First-principles data

Task: estimate the PBE+D3(BJ) result for a two-dimensional (2D) nanosheet of monoclinic Pt₅S₂Se₈ (space group C2/m) (N = 2 layers).
Answer: cleavage energy Ecl 0.67 J/m2

Task: estimate the r²SCAN+rVV10 result for a two-dimensional (2D) nanosheet of orthorhombic PbBr₂ (space group Pnma) (N = 2 layers).
Answer: cleavage energy Ecl 0.16 J/m2